* silicon dangling bond back-bonded to three nitrogen atoms near the interface of Si₃N₄ on polar GaN faces, 5.1 Å into the amorphous Si3N4 from interface 2, the N face, (000-1), of GaN against Si3N4, total charge 0, reaction: Si• + HF → Si-F + H: r²SCAN+rVV10 + transition-state theory with a kT/h prefactor (remark: one path at one site in one model; a higher saddle may be missing; more than one step, with one saddle converged; not checked against measurements) log10 of the zero-point-corrected reverse rate per second (at 125 °C) 6.4, log10 of the zero-point-corrected reverse rate per second (at 400 °C) 9.3
* H interstitial in amorphous InGaZnO₄ (cooling rate 3 K/ps), one H–In bond (1.90 Å) and one H–Zn bond (1.92 Å), first O neighbour of H at 2.67 Å, defect in the -1 charge state: r2SCAN (remark: a learned potential made the glass; this method's wavenumbers just missed their lab check) highest harmonic wavenumber of H 1246 cm-1, Bader charge of H -0.46 e
* Ru atom inserted into amorphous MgSiO₃, q = 0 e, averaged over the simulation cells: r2SCAN (remark: not checked against measurements; a learned potential made the glass; a lower path may be missing) barrier to migrate 10 Å from its lowest site 1.83 eV
* elementary step Si₂H₆* → SiH₃SiH₂* + H* on Cl-covered Mo(110) with 5.3 preadsorbed Cl atoms per nm², surface cell area 1.12 nm²: optB88-vdW//rev-vdW-DF2 (remark: the same calculation in rev-vdW-DF2 missed its lab check on clean surfaces' barriers; the top lies below the separated reactants or products) energy of the transition state relative to the gas-phase reactant -2.30 eV
* atomic Cl adsorbed on chlorinated monoclinic HfO2(-111), with 2.3 terminal Cl and 6.9 bridging Cl per nm², surface concentration 0.76E14 cm-2: r²SCAN+rVV10 deformation energy of the surface 0.08 eV, interaction energy of the deformed adsorbate and surface -0.64 eV, nonlocal dispersion term of the adsorption energy -0.13 eV, zero-point energy change on adsorption 0.02 eV, highest harmonic wavenumber of the adsorbate 147 cm-1
* hydroxylated α-cristobalite SiO₂(101) (single silanols, 4.9 OH/nm²), band of the O-H stretch of weakly hydrogen-bonded OH bonded to Si (one mode per cell) at the reacting site after the step O-H* + SiH3(NiPr2) → O-SiH3* + HNiPr2, cell area 1.6 nm²: r²SCAN+rVV10 (remark: such values missed their lab check in r2SCAN+rVV10; the product may have lower forms; rough for a hydrogen-bonded group) anharmonic wavenumber (Morse estimate) 3578 cm-1
* Si₂Ge≡Si• centre near the HfO₂/SiO₂/Si₀.₇₅Ge₀.₂₅(001) interface, Si₀.₇₅Ge₀.₂₅ pseudomorphically strained to Si, 0.4 Å into the Si0.75Ge0.25 from interface 1, the upper (001) face of Si0.75Ge0.25 against SiO2, total charge 0, reaction: among the atoms of Si• + HF, a step that breaks Ge-Si, Hf-F and O-H and forms Si-F and Si-H: r²SCAN+rVV10 (remark: one path at one site in one model; not checked against measurements) reaction energy (final less initial state) 0.81 eV
* the gas-phase dissociative electron attachment e⁻ + Te(OEt)2 → Te(OEt) + OEt⁻: PBE0-D3(BJ)//ωB97X-D3(BJ) (remark: not checked against measurements) thermochemical threshold energy at 0 K 0.74 eV
* Mo3Al [Pm-3n], off-center C on Mo's site: PBEsol + defect scattering theory (remark: not checked against measurements) residual resistivity in the dilute limit 38.9 μΩ cm per at.%
* H-passivated Si(001)-(2×1), reaction H* + H* → H2(g) (recombinative desorption) at facing atoms of two dimer rows (Si-H and Si-H), 2.36 nm² surface cell: transition-state theory on rev-vdW-DF2//r²SCAN+rVV10 (remark: r2SCAN+rVV10 missed its lab check on barriers) log10 of the rate constant of crossing the barrier in s⁻¹ (400 °C) -3.2, log10 of the rate constant of crossing the barrier in s⁻¹ (600 °C) 0.7, log10 of the rate constant of crossing the barrier in s⁻¹ (800 °C) 3.1, log10 of the rate constant of crossing the barrier in s⁻¹ (1000 °C) 4.8
* the reaction cyclo[CCHCHCHCHCH]* + O* → cyclo[CCHCHCCHCH]* + OH* on W(110): optB88-vdW//rev-vdW-DF2 (remark: the same calculation in rev-vdW-DF2 missed its lab check) activation barrier from the separately adsorbed reactants 1.73 eV
* SiCl2F adsorbed on Ru/Si-terminated CsCl-type RuSi(110): RPBE//rev-vdW-DF2 (remark: the same calculation in rev-vdW-DF2 missed its lab check) formation energy (against HF(g), SiH4(g), HCl(g) and H2(g)) -3.11 eV
* a-TiO₂ with an OH site density of 4.1 sites/nm², reaction [C6H5N]H* + Ti(NMe2)4 → [C6H5N]Ti(NMe2)3* + HNMe2 (Ti(NMe2)4 = tetrakis(dimethylamido)titanium) at a full inhibitor layer of aniline (bound by aniline + OH* → C6H6N* + H2O; 2.7 per nm²), 1.46 nm² surface unit cell, gas-phase pressure of 10 Pa: transition-state theory on rev-vdW-DF2//r²SCAN+rVV10 (remark: not checked against measurements; one patch of a glass that a learned potential made; with estimated vibrations) log10 of the net rate per site in s⁻¹, ignoring competing reactions (150 °C) -8.8, log10 of the net rate per site in s⁻¹, ignoring competing reactions (250 °C) -8.4, log10 of the net rate per site in s⁻¹, ignoring competing reactions (350 °C) -8.1
* amorphous In-Ga-Zn oxide (In:Ga:Zn = 5:1:3), Zn atom (neighbours O at 1.91, 1.98, 2.02 and 2.04 Å; nearest metal Zn at 2.99 Å; 3.75 Å from the defect) at interstitial H (charge +1; as a hydroxyl; nearest metals Zn at 2.4 Å, In at 2.5 Å, In at 2.8 Å, In at 3.0 Å and In at 3.1 Å): HSE06 on r²SCAN geometries (remark: such values missed their lab check; a learned potential made the glass) quadrupole coupling C_Q of ⁶⁷Zn 37.6 MHz, field-gradient asymmetry η 0.47
* reaction WO(NH₂)(g) + e⁻ → W(NH₂)⁻(g) + O(g): ωB97M-V//ωB97X-D3(BJ) (remark: not checked against measurements) thermochemical threshold energy at 0 K 6.66 eV
* gas-phase reaction TaCl4(SH) → TaCl4 + SH: PBE0-D3(BJ) Ta-S distance to the leaving ligand in the reactant 2.363 Å, total Wiberg-Mayer bond order to the leaving ligand 1.12, relaxed force constant of the bond that breaks 223 N/m, Bader charge on the leaving ligand in the reactant -0.39 e, electronic dissociation energy to unrelaxed fragments 350 kJ/mol